r2SCAN gives Bi2ZnRhO6 (R3) a mean Bader basin volume V_Bader of Bi of 17.4 Å3, a mean Bader basin volume V_Bader of Zn of 8.8 Å3, a mean Bader basin volume V_Bader of Rh of 11.1 Å3 and a mean Bader basin volume V_Bader of O of 11.8 Å3. r2SCAN+rVV10 predicts that LiTl2AsI6 (R3) has a number of electrons in occupied 6s states per Tl atom of 2.0, a thallium 6s band centre (filled states only, valence band top at zero) of -4.13 eV, a number of electrons in occupied 6p states per Tl atom of 0.9, a number of electrons in occupied 4s states per As atom of 2.0, an arsenic 4s band centre (filled states only, valence band top at zero) of -10.27 eV and a number of electrons in occupied 4p states per As atom of 2.7.